DFT results

[N12] half-Heusler HfCoBi in F-43m: c44 = 57.22 GPa, Poisson's ratio (Hill) = 0.281, longitudinal sound speed in the polycrystalline material = 4.197 km s⁻¹, polycrystalline transverse sound velocity = 2.317 km s⁻¹, θ_D from the mean sound velocity = 288.5 K
[PBEsol+D3] KAlSeTe in I212121: m_e* = 0.23 m0
[DFT (PBEsol)] wurtzite BP, (0001) plane strained biaxially by -1%: strain energy per atom = 3.523 meV per atom, mean biaxial stress (tension positive) = -4.923 GPa
[DFT (r2SCAN)] tetragonal O2RbSc in P4/nmm, #129: minimum optical phonon frequency ω_min at the Γ point (imaginary modes negative) = 74.89 cm⁻¹, orientation-averaged phonon thermal conductivity at room temperature = 5.620 W/(m·K), lattice thermal conductivity κ_⊥ (normal to c) at room temperature = 6.785 W/(m·K), κ_L along the c axis at room temperature = 3.289 W/(m·K), lattice thermal conductivity (κ_xx + κ_yy + κ_zz)/3 at room temperature with one isotope per element = 5.646 W/(m·K)
[r²SCANh] monoclinic O2Zr in C2/m, #12: calculated band gap E_g = 5.83 eV [measured: O2Zr (phase not stated): band gap = 5.8 eV (gate oxide)]
[hybrid DFT (HSE06)] hexagonal GaNiTi in P-62m, #189, (10-10) plane strained biaxially by -1%: D(E) averaged from about 0.2 eV below to about 0.2 eV above E_F = 0.373 states/eV per atom, strain energy per atom = 2.266 meV per atom, mean biaxial stress (tension positive) = -2.690 GPa
[hybrid DFT (HSE06)] Mg4LaZn in P4/mmm (remark: without LO-TO splitting): highest phonon wavenumber at q = 0 (without LO–TO splitting) = 242 cm⁻¹
[DFT-LDA] tetragonal Ag2I4Zn in I-4, #82: mean atomic volume = 32.7 Å3/atom